- CdCl2, 2D form: HSEsol ionization potential 9.05 eV
- Al2Ga2AsSb3 in #8: GGA-PBEsol hole mass (harmonic mean over directions) 0.100 m_e, shear modulus (Hill average) 32.31 GPa, Young's modulus (Hill average) 81.45 GPa, Poisson's ratio (Hill average) 0.260, Vickers hardness (empirical estimate) 4.879 GPa, longitudinal speed of sound in a polycrystal 4.541 km/s
- 2H-Si0.5Ge0.5: Tersoff (force field) energy of mixing from Si and Ge in the P63/mmc structure 8.959 meV/atom
- cubic TaC: LDA density of states within about 0.2 eV of the Fermi level 0.311 states/eV per atom, mean Fermi velocity 9.653 10⁵ m/s
- Zr3C2(0001) surface in #167, t_film = 5.4 Å: LDA calculated band gap 0.00 eV
- BiSb3O4Br4, sheet: LDA (remark: doubtful: it includes the strain energy of another functional's geometry) energy of mixing from BiOBr and SbOBr as such sheets -4.629 meV/atom
- Ga3PSb2(100) surface in #119, t_film = 4.2 Å: PBEsol+D3 electron affinity 4.19 eV
- BiPtGd in #216: GGA-PBE calculated gap between filled and empty levels 0.000 eV
- Ni2V, film with its surfaces parallel to the (001) planes, around 8 angstroms thick, outermost nickel swapped out for silver: r²SCAN work function 4.36 eV
- NbCrC2, film with its surfaces parallel to the (11-20) planes, thickness ≈ 7 Å, indices referred to the ordered cell, Hf substituted for the outermost Cr: revPBE (remark: doubtful) calculated band gap 0.00 eV
- alpha-Al2O3 in #167: GGA-PBEsol formation energy -3.15 eV per atom [lab value: formation enthalpy = -1675.7 kJ/mol (α)]
- HfZrSi2O8 in I-4m2, Sb substituting for Si (site 2 of 2), 16.7% Sb: GGA-PBE (remark: doubtful: the moment doesn't fit the electron count, so bands are partly filled on this k-mesh) net spin moment of the cell 0.878 μB, largest spin moment on one atom 0.512 μB
- MnSe in #164, neutral selenium vacancy, 36-atom simulation cell, Se-rich chemical potentials: GGA-PBEsol formation energy 3.14 eV
- Nb2MgPb2SrO9 in #164: MACE-MPA-0 (machine-learned potential) volume 13.6 Å³ per atom
- CaCdC2O6 in P21/c: HSE06@PBE calculated band gap 5.69 eV
- KSbSe2(001) surface in #13, t_film = 18.8 Å: HSE06@PBE calculated smallest direct gap 1.859 eV
- VMoS2Se2 in P3m1, neutral Mo vacancy, 24-atom cell: PBE+D3(BJ) mean outward shift of the defect site's first shell of neighbours -0.030 Å, largest shift of a host atom 0.099 Å
- CoTa2O6 in P42/mnm, (001) surface, 9.0 Å film: r²SCAN ionization potential 6.02 eV
- GaIn5PAs5 in #8: SevenNet-l3i5 (machine-learned potential) volume 28.1 Å³ per atom
- NiAs-type CrTe(10-10) surface, t_film = 10.7 Å: GGA-PBE work function 4.47 eV
- greenockite (CdS), (10-10) surface plane, t_film = 10.7 Å: Stillinger-Weber (force field) surface energy 0.80 J/m²
- SnS2 in I-42d, (110) surface, 15.2 Å film: rVV10 electron affinity 5.30 eV [lab value: SnS2 (P-3m1): electron affinity = 4.16 eV (single crystal, 300 K, slight surface contamination, possible band bending, XPS and IPES)]
- ordered MoS0.5Se1.5 in #156, neutral molybdenum vacancy (next to 3 S and 3 Se), vs. pure elements, 24 atoms/cell: MACE-MPA-0 (machine-learned potential) (remark: doubtful: it includes the strain energy of another functional's geometry) formation energy 4.36 eV
- Mg2SnSiN4 in I-4, (100) surface, 11.8 Å film: r²SCAN (remark: doubtful: it includes the strain energy of another functional's geometry) surface energy 3.14 J/m²